Calculated properties

| Compound | Space group | Theory | Result |
|---|---|---|---|
| triclinic C₁₆H₁₅BrN₂OS₂ | P1̄, #2 | r2SCAN+rVV10 | hole band mass in a direction inclined at 3° to [100] 6.8 m₀; hole effective mass mh* at 12° from [001] 48 m₀ |
| monoclinic Ag₃ReCl₇ | Cm, #8 | r2SCAN+rVV10 | effective mass of holes at 18° to the bc-plane normal 2.6 m₀; b-axis hole effective mass 3.8 m₀; hole effective mass mh* at 18° from [001] 15 m₀ |
| tetragonal Cs₂RbMn₂Cl₇ | I4/mmm, #139 | r2SCAN+U+rVV10 | in-plane (ab) hole effective mass 7.9 m₀; hole effective mass along the c axis 6.0 m₀ |
| orthorhombic BiI₂F | Immm, #71 | r2SCAN+rVV10 | mh* along a 0.62 m₀; b-axis hole effective mass 1.7 m₀; hole effective mass along the c axis 2.7 m₀ |
| monoclinic K₃TlBr₆ | P2₁/c, #14 | r2SCAN+rVV10 | effective mass of holes along c* 5.4 m₀; b-axis hole effective mass 26 m₀; mh* along a 30 m₀ |
| C24H34N2O12 | P-1 | r2SCAN+rVV10 | b-axis hole effective mass 3.3 m₀ |
| hexagonal YMnO₃ | P6₃cm, #185 | r2SCAN+U | in-plane (ab) hole effective mass 4.8 m₀; hole effective mass along the c axis 19 m₀ |
| monoclinic C₉H₁₂N₄O | P2₁, #4 | r2SCAN+rVV10 | b-axis hole effective mass 1.4 m₀ |
| monoclinic Sr₃ZrTi₂O₉ | C2/m, #12 | r2SCAN meta-GGA | b-axis hole effective mass 1.3 m₀; effective mass of holes along c* 2.8 m₀; mh* along a 3.9 m₀ |
| hexagonal KPuO₂ | P6₃/mmc, #194 | r2SCAN meta-GGA | in-plane (ab) hole effective mass 1.0 m₀; hole effective mass along the c axis 31 m₀ |
| trigonal Cs₂CeCl₆ | P3̄m1, #164 | r2SCAN+rVV10 | in-plane (ab) hole effective mass 4.5 m₀; hole effective mass along the c axis 3.4 m₀ |
| monoclinic LaYS₃ | P2₁/m, #11 | r2SCAN meta-GGA | effective mass of holes at 13° to the bc-plane normal 0.46 m₀; b-axis hole effective mass 1.2 m₀; hole effective mass mh* at 13° from [001] 1.7 m₀ |